Calculated properties

formula  symmetry  system  functional  quadrupole coupling eQVzz/h of ²⁷Al [MHz]  net spin on the atom (in its Voronoi cell) [electrons]
wurtzite AlN  P63mc  Tc on Al's site, charge +1, spin 1/2, about Cs symmetry, nucleus: Al with 4 N at 1.87 to 1.92 Å, 2.97 Å from the atom with the most spin, mean of 2 alike  PBEsol on HSE06 geometries  5.00  0.003